CuBi2F8 (C2/m) was studied in GGA-PBEsol, where its lowest optical phonon frequency at Γ (imaginary shown as negative) equals 63.58 1/cm. Within r²SCAN+D3(BJ), CdZn5S4Se2 (P3m1) is found to have a harmonic mean of the directional hole effective masses of 0.410 m₀.